DFT results

Calculations on V_O-Si_Al in corundum (Al₂O₃) (charge -2, spin 1/2, about C1 symmetry, nucleus: O with 4 Al at 1.87 to 1.94 Å, 3.36 Å from the atom with the most spin) with r²SCAN on HSE06 geometries (remark: in a test radical the isotropic part was over 25% off the all-electron value) yield a Fermi contact hyperfine coupling a_iso of ¹⁷O of -18.1 MHz and an electron–nuclear dipolar coupling constant T for ¹⁷O (A∥ = A_iso + 2T) of -2.30 MHz.